At the HSE06 hybrid DFT level, Ga on Sn's site in rutile SnO2 [P42/mnm] (charge 0, spin 1/2, about C2v symmetry, nucleus: Sn with 6 O at 2.05 to 2.09 Å, 4.75 Å from the atom with the most spin) (remark: the isotropic part lacks core polarization) shows an isotropic ¹¹⁹Sn hyperfine coupling a of 11.7 MHz and an axial ¹¹⁹Sn hyperfine coupling b (A∥ = a + 2b) of 0.44 MHz.